DFT results

## La2 O6 Pt1 Zn1 (11-20) surface (#148), 11.4 Å film
WC results
theoretical band gap: 0.73 eV

## CdHgZn4S6 (P3m1), neutral H interstitial, 36-atom cell, from the pure elements
hybrid DFT (HSE06) results
remark: doubtful: it includes the strain energy of another functional's geometry
formation enthalpy: 2.44 eV

## Ge1 O8 Ti1 Zr2 (#35), neutral Zr monovacancy (V_{Zr}) (site 2 of 2), 24-atom cell
vdW-DF results
total spin magnetic moment of the cell: 4 μB
largest atomic spin magnetic moment: 1.015 μB

## Ga1 In8 Sn6 (#148)
DFT-PBEsol results
remark: without LO-TO splitting
highest Γ-point phonon frequency: 132 1/cm

## Ca1 F5 V1 (#15), Cl replacing F (Cl_{F}) (site 3 of 3), 1 in 20
hybrid DFT (HSE06) results
theoretical largest energy gap near the Fermi level: 3.240 eV
theoretical electronic gap between occupied and empty levels: 3.240 eV
total spin magnetic moment of the cell: 8 μB
largest atomic spin magnetic moment: 1.639 μB

## ordered Cs0.5Rb0.5Br0.5I0.5 (#123)
DFT-PBEsol results
theoretical largest energy gap near the Fermi level: 3.834 eV
theoretical electronic gap between occupied and empty levels: 3.834 eV

## Ag1 Ge4 Ir3 La2 (#21), neutral Ge antisite on the Ir site (Ge_{Ir}) (4-fold site), 30-atom cell, from the pure elements
DFT (r2SCAN) results
formation enthalpy: 0.21 eV

## Cd2 Ge1 Se4 (101) surface (#121), 10.5 Å film
DFT-PBEsol results
IP: 5.78 eV